Q: What does HISS give for the (1 0 1) face of La2 O2 Sn3 Y4 in I4/mmm (4.6 Å thick film)?
A: The N(E) within ~0.2 eV of EF is 0.724 states/eV per atom.

Q: What does BEEF-vdW give for the (112̄0) face of S2 Se1 Y4 in R3̄m (9.6 Å thick film)?
A: The N(E) within ~0.2 eV of EF is 0.817 states/eV per atom.